Computed values

At the rev-vdW-DF2 level, Mo(110) with adsorbed MoO₂I (remark: a bond is so stretched that an adsorbate may be little more than its pieces; some starts fell apart, so it may be short-lived) shows a shortest bond from adsorbate Mo to surface Mo of 2.42 Å, a smallest bond length between I of the adsorbate and Mo of the surface of 2.83 Å, a smallest bond length between O of the adsorbate and Mo of the surface of 2.11 Å and a length of the longest Mo-O bond within the adsorbed species of 2.18 Å.